DD-PBE0 on HSE06 geometries predicts that Pd on Si's site in diamond cubic Si (space group Fd-3m) (charge +1, spin 1/2, about C3v symmetry, nucleus: Si with 4 Si at 2.34 to 2.35 Å, 2.34 Å from the atom with the most spin, mean of 3 alike) has a net spin on the atom (in its Voronoi cell) of 0.020 electrons.